Calculated properties

amorphous InGaZnO4 (cooled at 3 K/ps), Zn atom (bonded to 4 O at 1.88 to 2.10 Å), defect-free, quenched sample 4 by LAK on r²SCAN geometries (remark: such values missed their lab check; a learned potential made the glass) -> QCC C_Q for Zn-67 35.5 MHz